Calculated properties

| Crystal | Case | Method | Remark | Result |
|---|---|---|---|---|
| CH$_{3}$CH$_{2}$NHCH$_{3}$ on Ni(111) | - | rev-vdW-DF2 | - | d(N_ads–Ni_surf), shortest 2.06 angstrom; d(C–C) in the adsorbate 1.52 angstrom; longest C-N bond length in the adsorbate 1.49 angstrom |
| HfCp(NMe2)3 adsorbed on bare NiSi(010), in the setting Pnma, whose b is the shortest axis | molecular adsorption, coverage 0.44 nm⁻² | r2SCAN+rVV10 | the thin slab distorts; the surface is metastable, as it has a lower form | length of the shortest adsorbate-to-surface N-Ni bond 2.08 angstrom; length of the shortest adsorbate-to-surface N-Si bond 1.93 angstrom; largest Δd(Hf-N) on adsorption 0.213 angstrom; largest Δd(Hf-C) on adsorption 0.049 angstrom; largest Δd(C-N) on adsorption 0.032 angstrom |
| SiI$_{2}$OCH(CH$_{2}$N(CH$_{3}$)$_{2}$)(CH$_{3}$)(ad) on the (100) face of delta-phase Ni$_{2}$Si ending in a layer of Ni (b axis shortest, c axis longest) | - | rev-vdW-DF2 | - | d(N_ads–Ni_surf), shortest 2.08 angstrom; d(Si_ads–Ni_surf), shortest 2.17 angstrom; d(I_ads–Ni_surf), shortest 2.60 angstrom; largest C-C bond length inside the adsorbate 1.53 angstrom; longest C-N bond length in the adsorbate 1.50 angstrom; C–O bond distance in the adsorbate 1.46 angstrom |